{"formula": "Ti2RhPdCu2Al2", "sg": "P-4m2", "xc": "r2SCAN meta-GGA", "reflectance at a wavelength of 450 nm [%]": 40, "reflectance at a wavelength of 550 nm [%]": 46, "reflectance at a wavelength of 633 nm [%]": 53, "reflectance at a wavelength of 650 nm [%]": 55}
{"formula": "Ge2IF3", "sg": "C2221", "xc": "r²SCAN+rVV10", "electron effective mass [m_0]": 0.90}
{"formula": "Sc2NiAs2", "sg": "P63/mmc", "xc": "r2SCAN meta-GGA", "3d orbital population per Sc atom (occupied states)": 1.8, "centre of gravity of the occupied Sc 3d states with respect to the Fermi energy [eV]": -2.63, "3d orbital population per Ni atom (occupied states)": 8.9, "centre of gravity of the occupied Ni 3d states with respect to the Fermi energy [eV]": -1.93, "4s orbital population per As atom (occupied states)": 1.6, "centre of gravity of the occupied As 4s states with respect to the Fermi energy [eV]": -11.49}
{"formula": "TmPdGe", "sg": "Imm2", "xc": "r2SCAN meta-GGA", "G [GPa]": 50.8, "tensile modulus [GPa]": 133, "Poisson's ratio (μ)": 0.31, "mass per unit volume [g/cm^3]": 10.3, "B [GPa]": 112, "Ranganathan–Ostoja-Starzewski anisotropy index": 0.25}